[PBEsol on HSE06 geometries] IGZO in P2/m, No. 10, (Zn_Ga + Ga_Zn) complex, Ga and Zn ordered in rows, charge +1, spin 1/2, about C1 symmetry, nucleus: Zn with 4 O at 1.95 to 2.04 Å, 2.04 Å from the atom with the most spin (remark: the isotropic part lacks core polarization): isotropic hyperfine coupling constant of ⁶⁷Zn = -10.1 MHz, ⁶⁷Zn anisotropic hyperfine constant b (A∥ = a + 2b) = -1.62 MHz
[PBEsol on HSE06 geometries] zinc oxide, Nᵢ center, charge +1, spin 1, about Cs symmetry, nucleus: Zn with 4 O at 1.92 to 2.13 Å, 2.85 Å from the atom with the most spin (remark: the isotropic part lacks core polarization): isotropic hyperfine coupling constant of ⁶⁷Zn = 4.75 MHz, ⁶⁷Zn anisotropic hyperfine constant b (A∥ = a + 2b) = 1.31 MHz